Simulation summary

Crystal	Case	Method	Remark	Ir 4f7/2 core-level binding energy relative to EF (calibrated against one experimental peak) [eV]	Ir 4f7/2 BE shift from the substrate signal [eV]
Ir(111)-(2×2) with 0.25 ML of O in fcc sites	surface Ir atom (bonded to O and 9 Ir, and to C of the adsorbate; 1.0 Å below the adsorbate-free surface's top heavy atom) beside reacted CoCp(CO)2 (split into C6H5CoO (on Ir) and CO (on Ir)), coverage 0.98 × 10¹⁴ cm⁻²	PBEsol ΔSCF on r²SCAN+rVV10 geometries	its lab check passed, but had no case like this; other products may be lower	60.93	0.13